amorphous Ga-Zn mixed oxide with a molar Ga-to-Zn ratio of 1:1, Zn atom (bonded to 4 O; to 5 O without the defect; 3.78 Å from the defect) at interstitial H (charge -1; as H on metal; nearest metals Ga at 1.5 Å, Zn at 2.1 Å, Ga at 2.7 Å, Zn at 2.9 Å and Ga at 3.1 Å) / HSE06 on r²SCAN geometries (remark: such values missed their lab check; a learned potential made the glass; usually not the lowest form at this charge) / ⁶⁷Zn NQCC (C_Q) 41.7 MHz
crystalline InF3 (R-3c), etch reaction InF3(s) + 3 Hdmae(g) → In(dmae)3(g) + 3 HF(g) (dmae = 2-dimethylaminoethoxide) / HSE06-D3(BJ)//r²SCAN+rVV10 (remark: only r2SCAN+rVV10 has a lab check's verdict) / overall energy of reaction per atom etched 2.54 eV